DFT results

Compound  Case  Method  Remark  Result
unsaturated bond on three-coordinate Si (nearest neighbors Ge, O and Si) near the boundary between SiO$_2$ and the (001) face of Si$_{0.5}$Ge$_{0.5}$ strained to the lattice parameter of Si  0.7 Å into the Si0.5Ge0.5 from interface 2, total charge 0, reaction: Si-H → bare Si + H on a nearby anion  RPBE + transition-state theory with a kT/h prefactor  one path at one site in one model; the same calculation in HSE06 missed its lab check  base-10 logarithm of the zero-point-corrected forward rate in s⁻¹ at 125 °C -23.7; base-10 logarithm of the zero-point-corrected forward rate in s⁻¹ at 400 °C -8.5; log10(k$_{rev}$/s⁻¹) with zero-point energy correction at 125 °C 8.1; log10(k$_{rev}$/s⁻¹) with zero-point energy correction at 400 °C 10.3
reaction MoH2(EtCp)2* → MoH2(EtCp)* + (EtCp)* on Mo(110) precovered with 9.1 O per nm²  A = 1.75 nm²  harmonic transition-state theory on RPBE//rev-vdW-DF2  may be too fast, as any rise to the separated fragments isn't counted  log10 γ (reaction probability per gas-phase collision with the surface, no blocking by the layer, 300 °C) -2.4